Calculations on FrCs3I4 (Cmmm) with r2SCAN+D3(BJ)-ATM yield an electron effective mass of 0.35 m_e.

With PBEsol, we obtain for KBaAs (P6₃/mmc) a volume of 32.2 Å³/atom.